Simulation summary

With HSE06 on r²SCAN geometries, we obtain for a Zn atom (bonded to 4 O; 3.66 Å from the defect) at interstitial H (charge -1; as H on metal; nearest metals In at 1.7 Å, Ga at 2.9 Å, In at 2.9 Å, Ga at 3.4 Å and Ga at 3.5 Å) in low-density a-InGaZnO₄ model with ρ = 5.53 g·cm⁻³ (remark: such values missed their lab check; a learned potential made the glass; usually not the lowest form at this charge; includes a lasting rearrangement of the glass) a C_Q (e²qQ/h) of ⁶⁷Zn of 17.4 MHz.